FeRuS2 [P-4m2]; r2SCAN+rVV10; interlayer distance in the bulk crystal 4.90 angstrom; shortest interlayer contact distance d_min 3.58 angstrom
NASICON-type rubidium zirconium phosphate, carbon dopant on an oxygen site, Wyckoff position 36f (0.05, 0.21, 0.2); r2SCAN with HSE06 band edges (remark: further charges may be stable); zero-phonon transition energy for hole capture by the q = -1 defect 4.01 eV; structural relaxation energy after a defect of charge -1 captures a hole 1.25 eV; mean phonon energy of the q → q + 1 hole-capture transition with q = -1 81 meV; classical NMP hole-capture barrier (initial charge state -1) 1.52 eV; peak photon energy emitted if hole capture by the -1 charge state is radiative 2.76 eV; FWHM at room temperature of the luminescence from hole capture by a centre of charge -1 0.78 eV
SrGa2(P2O7)2 [P-1], (112) surface, ending in half a plane of O over O; r²SCAN; out-of-plane displacement of outer oxygen atoms (positive away from the slab centre) -0.13 angstrom
eta-Ti3N2 [R-3m], (01-15) surface, Ti termination above N; r²SCAN; out-of-plane displacement of outer titanium atoms (positive away from the slab centre) -0.12 angstrom
ScOCl [Pmmn], N on O's site; r2SCAN+rVV10 with HSE06 band edges; free-to-bound emission linewidth at room temperature (electron capture in charge state 0) 0.64 eV
indium phosphide, selenium dopant on a phosphorus site adjacent to a missing phosphorus atom; r²SCAN (remark: at or just beyond a band edge in HSE06); charge-state transition level (4+/2+) referenced to the VBM -0.40 eV
PdGeSeS2 [C2/m], (20-1) surface, ending in Se over Pd, from the bulk band edges; HSE; conduction band minimum below the vacuum level 4.2 eV
delta-germanium disulfide, fluorine dopant on a sulfur site, Wyckoff position 16d at (0, 0.25, 0.01), chemical potential limit that minimizes the defect formation energy; r2SCAN+rVV10 with HSE06 band edges; energy of defect formation with the Fermi level at the gap centre 1.27 eV
Al4Sb3As [P-43m], oxygen dopant on an antimony site; HSE; charge-state transition level (1+/1-) referenced to the VBM 0.78 eV; charge-state transition level (1+/1-) under the CBM 0.65 eV
InGa2As3 [Cc], interstitial hydrogen; DD-RSH-CAM; charge-state transition level (1+/1-) referenced to the VBM 0.95 eV; charge-state transition level (1+/1-) under the CBM 0.20 eV
ErPdZn [P-62m], (11-21) surface, 2 Pd termination above 2 Er; r²SCAN; work function Φ 3.5 eV
Be2PN3 [Cmc21], scandium dopant on a beryllium site, optimal growth conditions for forming the defect; r2SCAN with HSE06 band edges (remark: further charges may be stable); defect formation energy ΔH_D,q (q = +1, E_F = E_V) 0.02 eV; defect formation energy ΔH_D,q (q = 0, E_F = E_V) 5.14 eV; defect formation energy ΔH_D,q (q = -1, E_F = E_V) 10.23 eV
Ag6Mo10O33 [P-1], fluorine dopant on an oxygen site, Wyckoff 2i, x = 0.11, y = 0.67, z = 0.02, at equilibrium with the decomposition phases; r2SCAN with HSE06 band edges (remark: further charges may be stable); energy of defect formation with the Fermi level at the gap centre 0.51 eV
SrMg2Sb2 [P-3m1], (10-12) surface, Sb termination above Mg; r2SCAN+rVV10; out-of-plane displacement of outer antimony atoms (positive away from the slab centre) 0.02 angstrom
alpha-BaZr(PO4)2, (100) surface, O termination above O and P, from the bulk band edges; r²SCAN; conduction band minimum below the vacuum level 4.6 eV
PdSe2O5 [C2/c], sulfur dopant on an oxygen site, 8f site at (0.13, 0.23, 0.13), in equilibrium with the host's decomposition products; r2SCAN+rVV10 with HSE06 band edges; energy of defect formation with the Fermi level at the gap centre 3.35 eV
CdAlSbS [R3m], indium dopant on a cadmium site; r2SCAN+rVV10 with HSE06 band edges (remark: further charges may be stable); number of unpaired electrons (q = +1) 0.00; number of unpaired electrons (q = 0) 1
strontium yttrium tantalate [P21/c], missing yttrium atom, optimal growth conditions for forming the defect; r2SCAN with HSE06 band edges (remark: further charges may be stable); energy of defect formation with the Fermi level at the gap centre 0.95 eV
MgZnO (Mg content 87.7%) [Fm-3m], randomly mixed alloy; r²SCAN; average magnesium–oxygen nearest-neighbour (NN) separation 2.10 angstrom; average zinc–oxygen nearest-neighbour (NN) separation 2.13 angstrom
SrAs2O6 [P-31m], (10-10) surface, ending in half a plane of SrO2 over As; r²SCAN; out-of-plane displacement of outer oxygen atoms (positive away from the slab centre) 0.00 angstrom; out-of-plane displacement of outer strontium atoms (positive away from the slab centre) -0.09 angstrom
Cu2Fe2Ge4O13 [P21/m], (001) surface, 2 O termination above Ge, from the bulk band edges; r2SCAN+U; conduction band minimum below the vacuum level 6.3 eV
SrZnSbF [P4/nmm], (101) surface, Sr termination above ZnF; r²SCAN; surface energy γ 0.6 J m-2
RbKS [Pnma], strontium dopant on a potassium site, optimal growth conditions for forming the defect; r2SCAN+rVV10 with HSE06 band edges; defect formation energy ΔH_D,q (q = +1, E_F = E_V) -2.13 eV; defect formation energy ΔH_D,q (q = 0, E_F = E_V) 1.20 eV
Hf0.5Zr0.5Se3 [P21/m], random alloy; HSE; computed band gap with SOC 0.95 eV; computed direct band gap 1.34 eV; computed band-gap bowing -0.04 eV
LiInP2O7 [P21], (100) surface, ending in O over O, from the bulk band edges; r²SCAN; conduction band minimum below the vacuum level 2.9 eV
Hf2TeS6 [C2/m], missing tellurium atom; r2SCAN+rVV10 with HSE06 band edges; free-to-bound emission linewidth at room temperature (electron capture in charge state -3) 0.38 eV
La4Ti3O12 [R-3], (0001) surface, La termination above 3 O; r²SCAN; out-of-plane displacement of outer lanthanum atoms (positive away from the slab centre) -0.25 angstrom
BaSc2Si3O10 [P21/m], La on Ba's site; r2SCAN with HSE06 band edges; charge-state transition level (1+/0) referenced to the VBM 5.54 eV; charge-state transition level (1+/0) under the CBM 1.30 eV; charge-state transition level (0/1-) referenced to the VBM 5.96 eV; charge-state transition level (0/1-) under the CBM 0.88 eV
monoclinic hafnium oxide, barium dopant on a hafnium site adjacent to a missing oxygen atom; HSE (remark: the host may rearrange around Ba_Hf–v_O(+2); a lower state of Ba_Hf–v_O(+2) may be missing); charge-state transition level (2+/0) referenced to the VBM 0.94 eV; charge-state transition level (2+/0) under the CBM 4.75 eV
ZnTaO3F [P-1], cobalt dopant on a zinc site, optimal growth conditions for forming the defect; r2SCAN with HSE06 band edges (remark: further charges may be stable); energy of defect formation with the Fermi level at the gap centre 0.25 eV
SrBi2O4 [C2/m], lanthanum dopant on a strontium site, optimal growth conditions for forming the defect; r2SCAN+rVV10 with HSE06 band edges (remark: further charges may be stable); defect formation energy ΔH_D,q (q = +1, E_F = E_V) -2.34 eV; defect formation energy ΔH_D,q (q = 0, E_F = E_V) 1.36 eV
HZO [Pc], lanthanum dopant on a zirconium site adjacent to an yttrium dopant on a zirconium site, ordered arrangement of the alloy atoms; HSE (remark: the host may rearrange around La_Zr–Y_Zr(+1)); charge-state transition level (1+/0) referenced to the VBM 0.68 eV; charge-state transition level (1+/0) under the CBM 4.90 eV